Computed values

Task: estimate the r²SCAN result for TiYBO5 in C2/c, No. 15.
Answer: volume 10 Å3/atom

Task: estimate the r2SCAN+rVV10 result for Tl2SnTeSe in P21/m.
Answer: Tl 6s projected DOS at the Fermi level (states/eV per Tl atom) 0.007, Tl 6p projected DOS at the Fermi level (states/eV per Tl atom) 0.035, Sn 5s projected DOS at the Fermi level (states/eV per Sn atom) 0.017, Sn 5p projected DOS at the Fermi level (states/eV per Sn atom) 0.043, Te 5s projected DOS at the Fermi level (states/eV per Te atom) 0.011 and Te 5p projected DOS at the Fermi level (states/eV per Te atom) 0.025

Task: estimate the r2SCAN+rVV10 shifted to the HSE06 gap result for C6H9BrN4O in P-1.
Answer: static refractive index n(0) 1.74, electronic contribution to the dielectric constant 3.02, n(589 nm) 1.77, static electronic birefringence 0.339, birefringence Δn at 589 nm 0.373 and Abbe number (νd) 28

Task: estimate the r²SCAN result for the Mg-Pd-Ga compound Mg3PdGa in Pm, No. 6.
Answer: Pd 4d projected DOS at the Fermi level (states/eV per Pd atom) 0.11, Ga 4s projected DOS at the Fermi level (states/eV per Ga atom) 0.076 and Ga 4p projected DOS at the Fermi level (states/eV per Ga atom) 0.34